Calculated properties

According to PBEsol+D3, Ga2SbP in P-4m2 has a ΔE<sub>mix</sub> vs. F-43m GaP and F-43m GaSb of 61.19 meV atom⁻¹.